DFT results

Calculations on the point defect Re$_{\mathrm{Ga}}$ in zinc-blende GaP (N↑ − N↓ equivalent to 1 μB at q = +1 and 0 μB at q = 0) with DFT-r2SCAN yield a generalized coordinate change ΔQ, charge states +1/0 of 0.93 amu^½ Å and a largest single-atom relaxation between charge states +1 and 0 of 0.03 Å.

With HISS, we obtain for the C$_{\mathrm{Si}}$–Te$_{\mathrm{Si}}$ center in diamond cubic Si (N↑ − N↓ equivalent to 1 μB at q = +1 and 0 μB at q = 0) a generalized coordinate change ΔQ, charge states +1/0 of 0.97 amu^½ Å and a largest single-atom relaxation between charge states +1 and 0 of 0.07 Å.